First-principles data

Within r2SCAN+rVV10, one Ta atom on defect-free freestanding single-layer 1T-HfS2 (at the transition state for passing through) (remark: the spin state depends on the k-mesh) is found to have a Hirshfeld moment of Ta of 0.01 μB and a net spin moment of 1 μB.
Within r2SCAN+rVV10, one Ta atom on free-standing monolayer 1H-MoS2 with Re in place of one Mo (where it lands) is found to have a Hirshfeld moment of Ta of 0.00 μB and a net spin moment of 0 μB.
Within r2SCAN+rVV10, single Ta atom on free-standing ML 1T-HfSe2 with a top-bottom Se vacancy pair at the shortest possible separation (where it lands) (remark: the spin state depends on the k-mesh) is found to have a Hirshfeld moment of Ta of 0.20 μB and a net spin moment of 1 μB.